Calculated properties

HfZr2PtAu2Al3 [#38]; DFT-r2SCAN; a-axis lattice constant: 4.100 Å; lattice parameter b: 11.67 Å; cell length c: 6.798 Å; D_calc: 10.53 g/cm^3; average nearest-neighbor distance ⟨d_NN⟩: 2.669 Å; distance from zirconium to the closest atom in its first coordination shell: 2.808 Å
Pd2Pt6In [#44]; DFT-r2SCAN; a-axis lattice constant: 3.933 Å; lattice parameter b: 8.432 Å; cell length c: 8.443 Å; D_calc: 17.77 g/cm^3; average nearest-neighbor distance ⟨d_NN⟩: 2.785 Å
corundum-type Mg4Ta2O9 [#165]; DFT-HSE06; a-axis lattice constant: 5.153 Å; cell length c: 14.03 Å; D_calc: 6.209 g/cm^3; average nearest-neighbor distance ⟨d_NN⟩: 1.964 Å; distance from oxygen to the closest atom in its first coordination shell: 1.898 Å; distance from O to its farthest first-shell neighbor: 2.192 Å; vs expt.: a = 5.17, c = 14.143 Å (Nb2Mn4O9 type)
δ-Pd2Al3 [P-3m1], -1% uniaxial strain along [1-100]; DFT-r2SCAN; a-axis lattice constant: 4.190 Å; cell length c: 5.167 Å; D_calc: 6.167 g/cm^3; average nearest-neighbor distance ⟨d_NN⟩: 2.527 Å; distance from aluminum to the closest atom in its first coordination shell: 2.522 Å; distance from Al to its farthest first-shell neighbor: 3.052 Å; vs expt.: unstrained Pd2Al3 (D5_13, P-3m1): a = 4.219, c = 5.161 Å; unstrained Pd2Al3 (P-3m1): density = 6.132 g/cm³ (X-ray)
Cu5Sn [#65], at 4 GPa; DFT-r2SCAN; a-axis lattice constant: 3.797 Å; lattice parameter b: 10.74 Å; cell length c: 3.773 Å; D_calc: 9.416 g/cm^3; average nearest-neighbor distance ⟨d_NN⟩: 2.545 Å; distance from tin to the closest atom in its first coordination shell: 2.655 Å
TiNbSi4 [#22], -1.2% uniaxial strain along [010]; DFT-r2SCAN; a-axis lattice constant: 4.804 Å; lattice parameter b: 8.220 Å; cell length c: 8.596 Å; D_calc: 4.953 g/cm^3; average nearest-neighbor distance ⟨d_NN⟩: 2.539 Å; distance from niobium to the closest atom in its first coordination shell: 2.583 Å
Ti3NbSi2 [Cmcm]; DFT-r2SCAN; a-axis lattice constant: 4.977 Å; lattice parameter b: 8.690 Å; cell length c: 8.669 Å; D_calc: 5.185 g/cm^3; average nearest-neighbor distance ⟨d_NN⟩: 2.576 Å
Al2SbAs [#187]; DFT-r2SCAN; a-axis lattice constant: 3.849 Å; cell length c: 19.39 Å; D_calc: 5.021 g/cm^3; average nearest-neighbor distance ⟨d_NN⟩: 2.708 Å
Pt2NiSi2 [P3m1]; DFT-r2SCAN; a-axis lattice constant: 3.804 Å; D_calc: 10.81 g/cm^3; average nearest-neighbor distance ⟨d_NN⟩: 2.409 Å
C18H14N2O2Se2 [P21/c]; r²SCAN+D3(BJ) (remark: doubtful: two programs disagree under rVV10); a-axis lattice constant: 3.972 Å
Y2FeCo3 [R-3m]; DFT-PBEsol; a-axis lattice constant: 5.111 Å; cell length c: 11.78 Å; D_calc: 7.674 g/cm^3; average nearest-neighbor distance ⟨d_NN⟩: 2.586 Å
B2 cadmium oxide; DFT-r2SCAN; a-axis lattice constant: 2.900 Å; D_calc: 8.744 g/cm^3; average nearest-neighbor distance ⟨d_NN⟩: 2.511 Å; distance from cadmium to the closest atom in its first coordination shell: 2.511 Å; distance from Cd to its farthest first-shell neighbor: 2.511 Å; vs expt.: CdO (rock-salt, Fm-3m): density = 8.15 g/cm³
Hg4Zn2S3Te3 [#156], at 4.5 GPa; DFT-r2SCAN; a-axis lattice constant: 4.203 Å; cell length c: 20.65 Å; D_calc: 7.422 g/cm^3; average nearest-neighbor distance ⟨d_NN⟩: 2.465 Å; distance from sulfur to the closest atom in its first coordination shell: 2.272 Å; distance from S to its farthest first-shell neighbor: 2.559 Å
In2AlPAs2 [#156], at 3 GPa; DFT-r2SCAN; a-axis lattice constant: 4.106 Å; cell length c: 20.21 Å; D_calc: 4.924 g/cm^3; average nearest-neighbor distance ⟨d_NN⟩: 2.483 Å
Ta5Mn4Ni [#123]; DFT-r2SCAN; a-axis lattice constant: 3.051 Å; cell length c: 15.20 Å; D_calc: 13.88 g/cm^3; average nearest-neighbor distance ⟨d_NN⟩: 2.633 Å
KLiZn3O4 [#8], +1% biaxial strain in the (001) plane; DFT-r2SCAN; a-axis lattice constant: 11.64 Å; lattice parameter b: 3.355 Å; cell length c: 8.090 Å; D_calc: 4.553 g/cm^3; average nearest-neighbor distance ⟨d_NN⟩: 2.032 Å; distance from potassium to the closest atom in its first coordination shell: 2.821 Å